Calculated properties

Task: estimate the DFT-r2SCAN result for cubic perovskite CsHgF3 [Pm-3m].
Answer: elastic shear modulus 19 GPa and Young's modulus E 52 GPa